Within hybrid DFT (HSE06), Ag1 Cu1 Hg1 S4 Si1 [I-4] (remark: doubtful: it includes the strain energy of another functional's geometry) is found to have an energy of mixing from Ag2HgSiS4 and Cu2HgSiS4 in the I-42m structure of 4.620 meV/atom.